r2SCAN predicts that CaBiAsO6 in No. 149 has an atomic volume of 13 Å³/atom. r2SCAN-L gives B2 RhIn an electronic DOS in a window of about ±0.4 eV centered on the Fermi energy of 0.494 states/eV per atom.